| compound | space group | method | result |
|---|---|---|---|
| BeNaRbI₄ | #11 | r2SCAN+rVV10 | closest Be–I contact distance 2.40 Å; closest Na–I contact distance 3.12 Å; closest Rb–I contact distance 3.57 Å |
| La₄AsSe₃ | #139 | r2SCAN+rVV10 | closest La–As contact distance 3.00 Å; closest La–Se contact distance 3.05 Å |